With LAK on r2SCAN geometries, we obtain for an O atom (neighbours Zn at 2.05 Å (which has 4 O), In at 2.12 Å (5 O), In at 2.18 Å (3 O), In at 2.22 Å (6 O); 2.9 Å from the defect) at an O vacancy holding one H (charge 0; as H on metal; the missing O was bonded to 3 In and 1 Ga; nearest metals Ga at 1.9 Å, In at 2.3 Å, In at 2.5 Å, In at 2.8 Å and In at 2.9 Å) in amorphous InGaZnO4 of low density (5.53 g/cm³) (remark: a learned potential made the glass; this form is never the stable one in HSE06) a spin-up minus spin-down s-electron count in the atomic PAW sphere of 0.006 electrons and a p-electron spin moment of the atom within its PAW sphere of 0.063 electrons.